First-principles data

With r2SCAN meta-GGA, we obtain for MnPd₂Ga (I4/mmm) a volume of 14.5 Å³ per atom.

Calculations on Sc3RhGaAl2SnGe (Pm) with DFT (PBEsol) yield a volume of 17.9 Å³ per atom.

Calculations on Ir₄Rh₅ (I4/mmm) with PET-OMat-S (machine-learned potential) yield a volume of 14.2 Å³ per atom.

With DFT-LDA, we obtain for Hg₂SeTe (Fdd2) a volume of 30.9 Å³ per atom.

With SevenNet-0 (machine-learned potential), we obtain for Sr₃SnGe₂F₁₈ (Immm) a volume of 19.9 Å³ per atom.

With r2SCAN meta-GGA, we obtain for CsAg₂Cl₃ (Cmcm) a volume of 30.8 Å³ per atom.

With r2SCAN meta-GGA, we obtain for CsLuTe₂ (P6₃/mmc) a volume of 38.3 Å³ per atom.

Calculations on Rb₂LiRhBr₆ (P3̄m1) with r2SCAN meta-GGA yield a volume of 30.3 Å³ per atom.

With PET-OMAD-S (machine-learned potential), we obtain for InGaAl2B2Sb6 (C2) a volume of 25.7 Å³ per atom.

Calculations on Ta₂Rh₂GaAl (Amm2) with HSE06 hybrid DFT yield a volume of 15.1 Å³ per atom.

Calculations on YSc₃Al₂N₆ (Cm) with DFT (PBEsol) yield a volume of 10.8 Å³ per atom.

With r2SCAN meta-GGA, we obtain for W₈Ru₆CoNi (Cmmm) a volume of 14.4 Å³ per atom.

Calculations on Sn₄Ge₆S₂Te₅Se₃ (Pm) with MACE-MPA-0 (machine-learned potential) yield a volume of 28.3 Å³ per atom.

Calculations on RuB (I4₁md) with DFT (PBEsol) yield a volume of 10.0 Å³ per atom.

Calculations on MgLa2Al (Fm-3m) with DFT (PBEsol) yield a volume of 27.8 Å³ per atom.

Calculations on Ir₂AuZn₃ (P2/m) with PET-OMAD-S (machine-learned potential) yield a volume of 13.9 Å³ per atom.